Computed values

1. HfTa2C3 in C2/m: r2SCAN meta-GGA density of states N(E) averaged over approximately EF ± 0.4 eV 0.251 states/eV per atom, ΔE relative to the P2/m configuration -9.287 meV/atom
2. zinc tin oxide (ZnSnO₂) in No. 99: PBE+D3(BJ) average volume per atom 17 Å³ per atom